First-principles data

HISS predicts that In3AlAs3P in Pmm2, no. 25 has a calculated E_g of 1.5 eV.

PBEsol+D3(BJ) predicts that In2Ga3AlSb6 in P3m1, no. 156 has a calculated E_g of 0.0 eV.

GW (G0W0 from PBEsol) predicts that HgAlGaSe2 in C2/m, no. 12 has a calculated E_g of 1.9 eV.

HISS gives NiAsTe in Pmn21 a calculated E_g of 0.0 eV.

r²SCAN gives Zr3BN in R32, no. 155 a calculated E_g of 0.0 eV.

HSE06 gives ScAl2B2N5 in Imm2, no. 44 a calculated E_g of 3.0 eV.

HSE06 gives TiNb5N6 in P-62m, no. 189 a calculated E_g of 0.0 eV.

HISS predicts that dititanium carbide (Ti2C) in Cmcm, no. 63 (on the lattice of Ti2O) has a calculated E_g of 0.0 eV.

HSE06 predicts that Hf3ZrV2N6 in P-6m2, no. 187 (on the lattice of Hf3ZrNb2N6) has a calculated E_g of 0.0 eV.

HSE06 predicts that Rb2CdF2Cl2 in I4/mmm, no. 139 (at 6 GPa) has a calculated E_g of 5.7 eV.

LDA gives Pb6S5Se in C2/m, no. 12 a calculated E_g of 0.3 eV.

PBEsol gives YZn in Cmcm, no. 63 (on the lattice of YAl) a calculated E_g of 0.0 eV. Experiment gives unstrained YZn (Pm-3m) a band gap of 0 eV (a metal, no gap).

HSE06 predicts that barium hexafluorosilicate (BaSiF6) in R-3m, no. 166 has a calculated E_g of 10.2 eV.

HSE03 predicts that TiSi2C3 in Pmm2, no. 25 has a calculated E_g of 1.8 eV.

v2-sregTM gives Rb2ZrCl6 in R-3 (+3.6% biaxial strain in the (11-20) plane, other dimensions held) (remark: doubtful: a control may not isolate what it is meant to, or may not be quite as described) a calculated E_g of 3.7 eV.

BEEF-vdW predicts that SrSiSO6 in P312, no. 149 has a calculated E_g of 4.1 eV.

mBEEF gives Zr2VN in Immm, no. 71 a calculated E_g of 0.0 eV.

HSE06 predicts that Rb2AcYSe4 in P2/m, no. 10 has a calculated E_g of 3.0 eV.

LDA (VWN) predicts that Mg3Pt3Ge in R-3m, no. 166 has a calculated E_g of 0.0 eV.

HISS gives dinickel silicide (Ni2Si) in Pmmn, no. 59 (on the lattice of Ni2Ge) a calculated E_g of 0.0 eV. As measured, unstrained Ni2Si (Pnma) has a band gap of 0 eV (metallic, no gap).

HSE06 gives W2Mo2GeSi7 in P4mm, no. 99 a calculated E_g of 0.0 eV.

HSE06 gives Cu3In4 in Cmmm, no. 65 (on the lattice of Rh3In4) a calculated E_g of 0.0 eV.

TPSSh gives Ga2Al2N3P in Cmm2 (+1.5% biaxial strain in the (001) plane) (remark: doubtful: the step to a band edge, which was taken from another method's bands, may not hold here) a calculated E_g of 0.8 eV.

r²SCAN predicts that VPd2 in Immm, no. 71 (-2.4% uniaxial strain along [001], other dimensions held) has a calculated E_g of 0.0 eV.

r²SCAN predicts that CuPd2Sn in Fm-3m, no. 225 (on the lattice of HfPd2Sn) has a calculated E_g of 0.0 eV.

HSE06 predicts that In2Al3As3P2 in R3m, no. 160 (at 4.5 GPa) has a calculated E_g of 2.0 eV.

PBEsol gives PtGeS in P213 a calculated E_g of 1.0 eV.

LDA gives Cd2In2O5 in R3m, no. 160 (remark: doubtful: the gap is so narrow that the bands may be crossed or inverted) a calculated E_g of 0.1 eV.

HSE06 gives InAl3Sb4 in P3m1, no. 156 a calculated E_g of 1.2 eV.

r²SCAN gives MoFe2Si in I4/mmm, no. 139 a calculated E_g of 0.0 eV.

r²SCAN predicts that zirconium monogermanide (ZrGe) in Cm, no. 8 (at 3 GPa) has a calculated E_g of 0.0 eV. In experiments on ZrGe (Pnma) at ambient pressure, the band gap is 0 eV (metallic, no gap).

PBEsol+D3 gives ZnInAsSe in R3m, no. 160 (-0.5% biaxial strain in the (0001) plane) a calculated E_g of 0.3 eV.